| Compound | Symmetry | Method | ΔH<sub>f</sub> [eV per atom] |
|---|---|---|---|
| NiZr<sub>3</sub>N | Cmcm | HSE06 | -1.03 |